According to DFT (r2SCAN), a regular Si-Si bond with added 2 H near the interface of SiO2 on Si(001) (model 2) (1.9 Å into the Si from interface 1) (remark: one site in one model; one charge is only metastable; the defect moves or rebonds away from this site; the same calculation in HSE06 missed its lab check) has an ε(+2/0) − E$_{VBM}$, Si of -0.96 eV and an ε(+1/0) − E$_{VBM}$, Si of -1.88 eV.